First-principles data

When the Al₃Co/HfSiO₄ interface is calculated with DFT (r2SCAN) (remark: a learned potential made the glass), the Φ_m,vac (separated metal slab) is 4.18 eV and the unrelaxed work of separation is 1.02 J m-2. We ran DFT (r2SCAN) on the Y/HfO₂ interface (remark: a learned potential made the glass) and found that its Φ_m,vac (separated metal slab) is 3.08 eV. We ran DFT (r2SCAN) on CrW on amorphous ZrO2 (remark: a learned potential made the glass) and found that its Φ_m,vac (separated metal slab) is 4.28 eV and its unrelaxed work of separation is 3.16 J m-2. We ran DFT (r2SCAN) on the Ni₃Ir/ZrO₂ interface (remark: a learned potential made the glass) and found that its Φ_m,vac (separated metal slab) is 4.43 eV and its unrelaxed work of separation is 2.12 J m-2. We ran DFT (r2SCAN) on the NbTi/Al₂O₃ interface (remark: a learned potential made the glass) and found that its Φ_m,vac (separated metal slab) is 3.71 eV and its unrelaxed work of separation is 3.47 J m-2. We ran DFT (r2SCAN) on Al3Y on amorphous Al2O3 (remark: a learned potential made the glass) and found that its Φ_m,vac (separated metal slab) is 3.31 eV and its unrelaxed work of separation is 1.89 J m-2. When the Hf₃Ag/ZrO₂ interface is calculated with DFT (r2SCAN) (remark: a learned potential made the glass), the Φ_m,vac (separated metal slab) is 3.63 eV and the unrelaxed work of separation is 4.03 J m-2. We ran DFT (r2SCAN) on the IrMo/ZrO₂ interface (remark: a learned potential made the glass) and found that its Φ_m,vac (separated metal slab) is 4.31 eV and its unrelaxed work of separation is 2.93 J m-2. We ran DFT (r2SCAN) on the Ru/HfO₂ interface (remark: a learned potential made the glass) and found that its Φ_m,vac (separated metal slab) is 4.50 eV and its unrelaxed work of separation is 2.03 J m-2. When the CaIr/ZrO₂ interface is calculated with DFT (r2SCAN) (remark: a learned potential made the glass), the Φ_m,vac (separated metal slab) is 2.76 eV and the unrelaxed work of separation is 3.01 J m-2. When the Sb₃Ta/HfO₂ interface is calculated with DFT (r2SCAN) (remark: a learned potential made the glass), the Φ_m,vac (separated metal slab) is 4.45 eV and the unrelaxed work of separation is 0.386 J m-2. When Nb3Al on amorphous HfO2 is calculated with DFT (r2SCAN) (remark: a learned potential made the glass), the Φ_m,vac (separated metal slab) is 3.84 eV and the unrelaxed work of separation is 2.65 J m-2. We ran DFT (r2SCAN) on the PdY/HfO₂ interface (remark: a learned potential made the glass) and found that its Φ_m,vac (separated metal slab) is 2.99 eV and its unrelaxed work of separation is 3.41 J m-2. We ran DFT (r2SCAN) on the Mo₃Hf/HfO₂ interface (remark: a learned potential made the glass) and found that its Φ_m,vac (separated metal slab) is 3.72 eV and its unrelaxed work of separation is 3.37 J m-2. We ran DFT (r2SCAN) on the Sc/ZrO₂ interface (remark: a learned potential made the glass) and found that its Φ_m,vac (separated metal slab) is 3.19 eV and its unrelaxed work of separation is 5.10 J m-2. We ran DFT (r2SCAN) on the Nb₃Tc/HfO₂ interface (remark: a learned potential made the glass) and found that its Φ_m,vac (separated metal slab) is 3.87 eV and its unrelaxed work of separation is 3.12 J m-2.